Simulation summary

Compound, Space group, Method, Density of electronic states at εF [per eV per atom]
YGa, "Cmcm, #63", DFT (r2SCAN), 0.53